Calculated properties

Crystal & Symmetry & Case & Method & Result \\
\hline
In2Cu3Pd3 & Pmmm & - & r2SCAN+SOC & density of states within about 0.4 eV of the Fermi level 0.308 states/eV per atom \\
B2 AlPd & Pm-3m & Ta(Pd) defect, 1 in 16 & DFT (r2SCAN) & density of states within about 0.4 eV of the Fermi level 0.340 states/eV per atom \\
SnPd4Ca2Si3 & P-4m2 & - & DFT-LDA & density of states within about 0.4 eV of the Fermi level 0.475 states/eV per atom \\
Ta3Ba2NaO9 & P-3m1 & neutral Ba(i) defect, 30-atom cell & DFT (r2SCAN) & density of states within about 0.4 eV of the Fermi level 0.213 states/eV per atom \\
CrN & I4/m & Co(Cr) defect, 1 in 12 & DFT (PBEsol) & density of states within about 0.4 eV of the Fermi level 0.677 states/eV per atom \\
Ni9Ge2As & P4/mmm & - & hybrid DFT (HSE06) & density of states within about 0.4 eV of the Fermi level 0.330 states/eV per atom \\
B2 AlIr & - & Mo(Ir) defect, 6.25% Mo & vdW-DF3-opt2 & density of states within about 0.4 eV of the Fermi level 0.260 states/eV per atom \\
L12 MnNi3 & Pm-3m & Au substituting for Mn, 1 in 8 & r2SCAN+rVV10 & density of states within about 0.4 eV of the Fermi level 0.730 states/eV per atom; spin polarisation near the Fermi level -38.49 %; net spin moment of the cell 40.91 μB; largest spin moment on one atom 3.638 μB \\
Sn6Ge14As & Cm & close pair & hybrid DFT (HSE06) & density of states within about 0.4 eV of the Fermi level 0.077 states/eV per atom \\
Ni6Pt & R-3 & - & DFT (r2SCAN) & density of states within about 0.4 eV of the Fermi level 1.154 states/eV per atom; spin polarisation near the Fermi level -75.11 %; largest spin moment on one atom 0.821 μB \\
ZrAg2 & I4/mmm & Ta substituting for Zr, 1 in 9 & WC & density of states within about 0.4 eV of the Fermi level 0.572 states/eV per atom \\
La6Ge2AsTe3 & P-1 & - & HSE12s & density of states within about 0.4 eV of the Fermi level 0.221 states/eV per atom \\
In2NbTa2S6 & C2 & - & optB88-vdW & density of states within about 0.4 eV of the Fermi level 0.271 states/eV per atom \\
Ni5ZrAs & P4/mmm & neutral Vac(Ni) defect (12-fold site), 28-atom cell & hybrid DFT (HSE06) & density of states within about 0.4 eV of the Fermi level 0.315 states/eV per atom \\
ScMnRh6 & Pmmm & neutral Sc vacancy, 32-atom cell & DFT (PBEsol) & density of states within about 0.4 eV of the Fermi level 1.156 states/eV per atom; net spin moment of the cell 0.002 μB; largest spin moment on one atom 2.945 μB \\
Al2Fe2La2C & C2/m & Lu(La) defect, 1 in 8 & DFT (r2SCAN) & density of states within about 0.4 eV of the Fermi level 0.688 states/eV per atom \\